Computed values

Compound, Space group, Case, Functional, Remark, Result
C16H6Cl2N4, P21/c, at 1 GPa, rVV10, doubtful: the cell may not be fully relaxed, mean electron effective mass 1.92 m_e
monoclinic GaIn3Se3S, "Cm, no. 8", -, DFT (r2SCAN), doubtful: it includes the strain energy of another functional's geometry, formation energy -0.67 eV/atom
rhombohedral Mn2GaLiO6, "R3, no. 146", spins ferromagnetic, r2SCAN0, -, largest spin moment on one atom 3.069 μB
orthorhombic Ag2BaSiO3Se, "Cmm2, no. 35", "+2% biaxial strain in the (100) plane, other dimensions held", revPBE0, -, theoretical band gap 1.97 eV
monoclinic W8Ta2Hf, "C2/m, no. 12", -, DFT (PBEsol), -, elastic Debye temperature 321.9 K
tetragonal Ni9Pt2Ge, "I4/mmm, no. 139", I4/mmm order with 67% unlike pairs, r2SCAN+rVV10, -, net magnetic moment 0.54 μB/atom
monoclinic Fe2MoVAs4, "Pm, no. 6", -, HISS, -, net magnetic moment 0.86 μB/atom
monoclinic Mg6Ba2Si2Ge, "Cm, no. 8", -, v2-sregTM, -, density of states within about 0.4 eV of the Fermi level 0.386 states/eV per atom
tetragonal Au3Li2La, "P4/mmm, no. 123", -, hybrid DFT (HSE06), doubtful: it includes the strain energy of another functional's geometry, formation energy -0.56 eV/atom
CsNaZnS2, C2/c, "+3% uniaxial strain along [100], other dimensions held", MACE-MPA-0+D3(BJ) (machine-learned potential), -, "energy relative to the unstrained cell 2.842 meV/atom; uniaxial stress, positive in tension 1.146 GPa"
CoCuAl2, P4/mmm, -, DFT (PBEsol), -, formation energy -0.43 eV/atom
Mn4CoAl5, P4/mmm, +1% biaxial strain in the (001) plane, DFT (PBEsol), -, volume 12.5 Å³/atom